{"compound": "SiH₃(NiPr₂) on H-terminated Si(110), all top-layer Si dangling bonds capped by H", "system": "molecularly adsorbed at 0.80 per nm²", "method": "r²SCAN+rVV10", "d_min(Si_ads···H_surf), nonbonded [Å]": 3.08}